Simulation summary

Crystal & Method & Remark & Result \\
\hline
gas-phase reaction BCl3 + NH3 → BCl2(NH2) + HCl & transition-state theory on PBE0-D3(BJ) & not checked against measurements; the barrier from the reactants' complex may be much higher & log10 k_eff (s⁻¹) per molecule at 100 Pa co-reactant pressure and 200 °C 2.0; log10 k_eff (s⁻¹) per molecule at 100 Pa co-reactant pressure and 300 °C 2.1; log10 k_eff (s⁻¹) per molecule at 100 Pa co-reactant pressure and 400 °C 2.3 \\
gas-phase reaction RuF3 + NH3 → RuF2(NH2) + HF & transition-state theory on r2SCAN-D4//PBE0-D3(BJ) & not checked against measurements; the saddle lies below the separated products; a ground state's spin is unsure; the reactants first form a complex; the products need a change of spin; the barrier from the reactants' complex may be much higher; at the collision or kT/h limit & log10 k_eff (s⁻¹) per molecule at 100 Pa co-reactant pressure and 200 °C 7.0 \\
gas-phase reaction Ga(iPr)3 + NH3 → Ga(iPr)2(NH2) + C3H8 & transition-state theory on CCSD(T)//PBE0-D3(BJ) & not checked against measurements; the barrier from the reactants' complex may be much higher & log10 k_eff (s⁻¹) per molecule at 100 Pa co-reactant pressure and 200 °C -4.8; log10 k_eff (s⁻¹) per molecule at 100 Pa co-reactant pressure and 300 °C -3.5; log10 k_eff (s⁻¹) per molecule at 100 Pa co-reactant pressure and 400 °C -2.6 \\
the gas-phase reaction HfEt4 + NH3 → HfEt3(NH2) + C2H6 & transition-state theory on ωB97M-V//PBE0-D3(BJ) & not checked against measurements; the barrier from the reactants' complex may be much higher & log10 k_eff (s⁻¹) per molecule at 100 Pa co-reactant pressure and 200 °C -1.4; log10 k_eff (s⁻¹) per molecule at 100 Pa co-reactant pressure and 300 °C -0.8; log10 k_eff (s⁻¹) per molecule at 100 Pa co-reactant pressure and 400 °C -0.4 \\